With r2SCANh, we obtain for KBaNbS4 [I-4] a calculated band gap of 2.81 eV. With GGA-PBEsol, we obtain for Y2FeCo3 [P63/mmc] a volume of 14.9 Å³ per atom. When LaB6 (Pm-3m) is measured, the density is 4.73 g/cm³ and the cohesive energy is 6.249 eV per atom (atomisation enthalpy at 298 K, laser-induced fluorescence). With GGA-PBE, we obtain for LaB6 [Pm-3m] a density of 4.72 g/cm³, a cohesive energy of 6.52 eV/atom and a states at Fermi level of 0.12 per eV per atom. Calculations on Fe5O6Cl3 [P-3m1] with r²SCAN yield a formation energy of -1.36 eV per atom. Calculations on K2TiO3 [Cmcm] with r²SCAN yield a bulk modulus of 62 GPa. With HSEsol, we obtain for thallium indium sulfide (TlInS2) [I4/mcm] a magnetic moment of 0.00 μB per atom. Calculations on Na2LiPO4 [Pc] with r²SCAN yield a magnetic moment of 0.00 μB per atom. With r²SCAN, we obtain for NaSrAs [P-62m] a density of 3.80 g/cm³ and a cohesive energy of 2.98 eV/atom.